PBEsol gives Sc2CoAs (Amm2, #38) (+1.2% biaxial strain in the (010) plane) a calculated bandgap of 0.00 eV.
TASK gives orthorhombic I (Cmce) a calculated bandgap of 1.41 eV. When it is measured, the band gap is 1.3 eV.
LDA gives Hg3Zn3Se4Te2 (P3m1) (+3% biaxial strain in the (0001) plane, other dimensions held) a calculated bandgap of 0.00 eV.
PBEsol predicts that CaYZn2Ga2 (P-3m1, #164) (+2% biaxial strain in the (0001) plane) has a calculated bandgap of 0.00 eV.
HSE06 predicts that PbBi2Te2Se2 (P2/m, #10) (-3% uniaxial strain along [100]) has a calculated bandgap of 0.65 eV.
r2SCAN-L gives Ta5Co4Mo (P4/mmm, #123) a calculated bandgap of 0.00 eV.
HSE06+D3 predicts that C14H24Ge2 (C2/m) has a calculated bandgap of 5.75 eV.
r2SCAN+rVV10 gives Y3PdNiCuSi3 (P-6, #174) (-2.4% biaxial strain in the (0001) plane) a calculated bandgap of 0.00 eV.